compound, system, theory, remark, stable charge across the gap of InP [e]
interstitial H near the interface of HfO2 on In-terminated InP(001), "0.1 Å into the amorphous HfO2 from interface 2, the lower cation-terminated (001) face of InP against HfO2, bonded to 1 O at charge +1, bonded to 1 O at charge -1", DFT-HSE06, one site in one model; shallow levels aren't counted, 1